DFT results

Calculations on orthorhombic In<sub>3</sub>P<sub>2</sub>As in C222, #21 with PET-OMAD-S (machine-learned potential) yield a Debye temperature from elastic wave velocities of 269.2 K.
Calculations on tetragonal MgBeSe<sub>2</sub> in P-4m2, #115 with PET-OMAD-S (machine-learned potential) yield a Debye temperature from elastic wave velocities of 312.3 K.
Calculations on tetragonal Sr<sub>2</sub>SnO<sub>3</sub>F<sub>2</sub> in P4/nmm, #129 with DFT (PBEsol) yield a Debye temperature from elastic wave velocities of 311.2 K.
Calculations on monoclinic RbSiH<sub>3</sub> in P2<sub>1</sub>/m, #11 with DFT-LDA yield a Debye temperature from elastic wave velocities of 252.0 K.
With r2SCAN+rVV10, we obtain for CsHSe in Pm a Debye temperature from elastic wave velocities of 134.7 K.
Calculations on trigonal NaGaS<sub>2</sub> in P-3m1, #164 with WC yield a Debye temperature from elastic wave velocities of 375.4 K.
With DFT (PBEsol), we obtain for orthorhombic Sc<sub>5</sub>SbBi<sub>4</sub> in Immm, #71 a Debye temperature from elastic wave velocities of 237.2 K.
With r2SCAN meta-GGA, we obtain for monoclinic GaCuO<sub>2</sub> in C2/m, #12 a Debye temperature from elastic wave velocities of 484.3 K.